Task: estimate the SCAN result for Sn2GeSiO8 (C2).
Answer: calculated smallest direct gap 3.235 eV

Q: What does rev-vdW-DF2 give for ordered AuCl0.5I0.5 (Amm2)?
A: The heat of formation is -0.02 eV atom⁻¹.

Task: estimate the DFT (r2SCAN) result for ordered PtSn0.5Si0.5 (Pmn2_1) (-1% biaxial strain in the (001) plane) (remark: doubtful).
Answer: E_strain 2.579 meV/atom

Task: estimate the PET-OMat-S (machine-learned potential) result for CuZn2AlSe4 (I-42m).
Answer: single-crystal elastic constant C44 39.09 GPa, Poisson's ratio (Voigt–Reuss–Hill average) 0.293, polycrystalline P-wave velocity 4.484 km/s, polycrystalline shear wave velocity 2.426 km/s and elastic Debye temperature θD 283.9 K

Q: What does HSE06@PBE give for orthorhombic Ca2Si (Pnma) (-3% uniaxial strain along [010])?
A: The calculated smallest direct gap is 0.897 eV.
When unstrained Ca2Si (Pnma) is measured, the band gap is 0.9 eV (298 K, from conductivity slope or optical absorption edge, not stated which).

Q: What does optB88-vdW give for HfZrN (Pm)?
A: The density of states within about 0.4 eV of the Fermi energy is 0.483 states/eV per atom.

Task: estimate the MACE-MPA-0 (machine-learned potential) result for GeIn2S2Te2 (I-4m2) (remark: without LO-TO splitting).
Answer: maximum zone-center phonon frequency (no LO-TO splitting) 205 1/cm

Q: What does DFT-PBE give for SnWO5 (I4mm) (remark: doubtful)?
A: The directionally averaged hole effective mass (harmonic mean) is 1.561 m₀.